First-principles data

[rev-vdW-DF2] reaction Ru(dmpd)2* + O* → Ru(dmpd)* + CH3C(CH2)CHC(CH2)(CH3)O* on Ru(10-15), dmpd: 2,4-dimethylpentadienyl (remark: this method missed its lab check; a much lower path may exist; only an estimate, as no saddle converged): Ea relative to separately adsorbed reactants = 2.86 eV
[rev-vdW-DF2] MoO2F2(a) + BH2(a) → MoO2F(a) + BH2F(a) on a Mo(110) surface (remark: this method missed its lab check; the saddle is only one stage's, and another may be higher; DFT didn't follow the whole path): Ea relative to separately adsorbed reactants = 0.76 eV